r²SCAN predicts that Ba2Pt3Sn4Ge [P-4m2] has a lightness (L*) of 79, a colour parameter a* of 0.00, a CIE b* of 9 and a CIE 1976 a,b chroma of 9. r²SCAN predicts that Zr₆Zn₅In [Immm] has a lightness (L*) of 79, a colour parameter a* of 0.00, a CIE b* of 1 and a CIE 1976 a,b chroma of 1. r²SCAN gives Ni₅Al₂ [Cccm] a lightness (L*) of 83, a colour parameter a* of 0.00, a CIE b* of 6 and a CIE 1976 a,b chroma of 6. r²SCAN predicts that Ta₃Mn₂Fe [P4/mmm] has a lightness (L*) of 80, a colour parameter a* of -1, a CIE b* of -1 and a CIE 1976 a,b chroma of 1. r²SCAN gives LaMgAgGe2 [I-4m2] a lightness (L*) of 76, a colour parameter a* of -2, a CIE b* of 0.00 and a CIE 1976 a,b chroma of 2. r²SCAN gives ScPt₄Al₃ [R3̄m] a lightness (L*) of 82, a colour parameter a* of 0.00, a CIE b* of 11 and a CIE 1976 a,b chroma of 11. r²SCAN gives Ru4Al3P [Pmmm] a lightness (L*) of 67, a colour parameter a* of -2, a CIE b* of -10 and a CIE 1976 a,b chroma of 10. r²SCAN gives La3MgRh8 [R3m] a lightness (L*) of 81, a colour parameter a* of 2, a CIE b* of 6 and a CIE 1976 a,b chroma of 6. r²SCAN predicts that Co₂₁B₆Sb₂ [Fm3̄m] has a lightness (L*) of 79, a colour parameter a* of 0.00, a CIE b* of 3 and a CIE 1976 a,b chroma of 3. r²SCAN predicts that La₅NiGe₂ [Pbam] has a lightness (L*) of 76, a colour parameter a* of 0.00, a CIE b* of 3 and a CIE 1976 a,b chroma of 3. r²SCAN predicts that NbFeNiAl [F4̄3m] has a lightness (L*) of 77, a colour parameter a* of 1, a CIE b* of -2 and a CIE 1976 a,b chroma of 3. r²SCAN+rVV10 predicts that Sr₃As [R3̄m] has a lightness (L*) of 60, a colour parameter a* of -5, a CIE b* of 13 and a CIE 1976 a,b chroma of 14. r²SCAN gives NbPd₉Al₂ [P4/mmm] a lightness (L*) of 84, a colour parameter a* of 0.00, a CIE b* of 4 and a CIE 1976 a,b chroma of 4. r²SCAN predicts that ScS [P6₃/mmc] has a lightness (L*) of 84, a colour parameter a* of -4, a CIE b* of 16 and a CIE 1976 a,b chroma of 17. r²SCAN predicts that TaPt [P4/mmm] has a lightness (L*) of 81, a colour parameter a* of 0.00, a CIE b* of 4 and a CIE 1976 a,b chroma of 4. r²SCAN gives LaPdAuIn [R3m] a lightness (L*) of 72, a colour parameter a* of 8, a CIE b* of 10 and a CIE 1976 a,b chroma of 13. r²SCAN predicts that Sr2Ru2GeN [Immm] has a lightness (L*) of 75, a colour parameter a* of 2, a CIE b* of 5 and a CIE 1976 a,b chroma of 5. r²SCAN gives CaLa₇ [Fm3̄m] a lightness (L*) of 87, a colour parameter a* of -1, a CIE b* of 0.00 and a CIE 1976 a,b chroma of 1. r²SCAN predicts that Zr3OsCu [Cmcm] has a lightness (L*) of 79, a colour parameter a* of 0.00, a CIE b* of 4 and a CIE 1976 a,b chroma of 4. r²SCAN predicts that CaMg2Cu [P4/nmm] has a lightness (L*) of 92, a colour parameter a* of -2, a CIE b* of 3 and a CIE 1976 a,b chroma of 4. r²SCAN predicts that Hf4Ru3Rh [I4/mmm] has a lightness (L*) of 73, a colour parameter a* of 2, a CIE b* of 4 and a CIE 1976 a,b chroma of 4. r²SCAN gives Sc₆HfS₈ [Fm3̄m] a lightness (L*) of 70, a colour parameter a* of 13, a CIE b* of 69 and a CIE 1976 a,b chroma of 70. r²SCAN predicts that VMoGaC [P6₃mc] has a lightness (L*) of 74, a colour parameter a* of -2, a CIE b* of -4 and a CIE 1976 a,b chroma of 4. r²SCAN+rVV10 gives 1T-CoTe₂ a lightness (L*) of 79, a colour parameter a* of -4, a CIE b* of 3 and a CIE 1976 a,b chroma of 5. r²SCAN predicts that MgPd₄In₃ [I4/mmm] has a lightness (L*) of 74, a colour parameter a* of 19, a CIE b* of 14 and a CIE 1976 a,b chroma of 24. r²SCAN predicts that GdAu₂ [I4/mmm] has a lightness (L*) of 74, a colour parameter a* of 1, a CIE b* of -1 and a CIE 1976 a,b chroma of 1. r²SCAN gives MnZn₂Ga [P4/mmm] a lightness (L*) of 80, a colour parameter a* of 0.00, a CIE b* of 8 and a CIE 1976 a,b chroma of 8. r²SCAN predicts that La₂Pt₄Ga₃P [P4̄m2] has a lightness (L*) of 74, a colour parameter a* of 2, a CIE b* of 1 and a CIE 1976 a,b chroma of 2. r²SCAN predicts that NiInSn [F4̄3m] has a lightness (L*) of 83, a colour parameter a* of -10, a CIE b* of -2 and a CIE 1976 a,b chroma of 10. r²SCAN gives Ba₂Mg₆AgAl [R3̄m] a lightness (L*) of 85, a colour parameter a* of 1, a CIE b* of 0.00 and a CIE 1976 a,b chroma of 1. r²SCAN gives ZrFePt₂ [P4/mmm] a lightness (L*) of 80, a colour parameter a* of 1, a CIE b* of -1 and a CIE 1976 a,b chroma of 1. r²SCAN predicts that CaAs2 [Pnma] has a lightness (L*) of 69, a colour parameter a* of 1, a CIE b* of -4 and a CIE 1976 a,b chroma of 4.